Li3TiF6 (C2/c), (310) surface, ending in Li over Li2F3, 3 F, Li and LiF2; r2SCAN+U; moment within spheres of topmost atoms (Ti): 0.69 μB
hafnium zirconate (Pc, monoclinic), hafnium–oxygen divacancy (VHf–VO), alloy in an ordered configuration; HSE06 hybrid DFT (remark: the host may rearrange around v_Hf–v_O(+2); a lower state of v_Hf–v_O(+2) may be missing; v_Hf(0) can rearrange into a lower defect; the host may rearrange around v_Hf(0); v_Hf can rearrange into a lower defect); binding energy (positive if they attract) (Fermi level at the host's own trapped hole's level): 1.43 eV
potassium hexafluoroniobate(V) (P4$_{2}$/mcm, tetragonal), (1 0 2) face, F termination above F and F; r2SCAN meta-GGA; tensile surface stress averaged over directions: 0.2 N/m
(1 0 0)-oriented bismuth chromite surface (Pnma, orthorhombic), 2 O termination above Bi; r2SCAN+U; moment within spheres of topmost atoms (Cr): 2.29 μB
Ga4SbAs3 (P-43m), Si on Ga's site; HSE06 hybrid DFT; transition level above valence band (+1/0): 0.84 eV; transition level below conduction band (+1/0): 0.00 eV
Mg2Sn2As3P (C2); r2SCAN+rVV10; calculated band gap: 1.2 eV
Be2Ge2As3P (C2), neutral As vacancy, site 4c at 0.25 0.24 0.22, As-rich; r2SCAN meta-GGA; unrelaxed formation energy: 3.34 eV
(1 1 0)-oriented defect chalcopyrite zinc aluminum telluride surface, a half-occupied layer of AlTe$_{2}$ termination above Te; r2SCAN+rVV10; mean surface energy: 0.61 J/m²; filled surface states above valence top: 0.59 eV; mean tensile surface stress averaged over directions: 0.1 N/m
Mg4SnSe6 (Cc), Sb on Sn's site; r2SCAN+rVV10 with HSE06 band edges (remark: further charges may be stable); zero phonon line (hole capture at charge -1): 1.80 eV; relaxation energy (hole capture at charge -1): 0.61 eV; mean phonon energy (hole capture at charge -1): 19 meV; lower bound on the Huang Rhys factor (hole capture at charge -1): 32.5; classical barrier to nonradiative capture (hole capture at charge -1): 0.59 eV; emission peak if radiative (hole capture at charge -1): 1.20 eV
ZB gallium monoarsenide, bismuth-for-gallium substitution (BiGa); DD-RSH-CAM (remark: further charges may be stable); zero phonon line (hole capture at charge 0): 0.91 eV; relaxation energy (hole capture at charge 0): 0.18 eV; mean phonon energy (hole capture at charge 0): 24 meV; lower bound on the Huang Rhys factor (hole capture at charge 0): 7.3; classical barrier to nonradiative capture (hole capture at charge 0): 0.76 eV; emission peak if radiative (hole capture at charge 0): 0.74 eV
(1 1 0)-oriented In$_{3}$GaO$_{6}$ surface (Ia$\bar{3}$, cubic), InO$_{2}$ termination above Ga$_{2}$O$_{2}$, from the bulk band edges; HSE06 hybrid DFT; ionization energy: 7.4 eV
RhO2 (P42/mnm), (100) surface, ending in O over Rh; r2SCAN meta-GGA; tensile surface stress averaged over directions: 2.4 N/m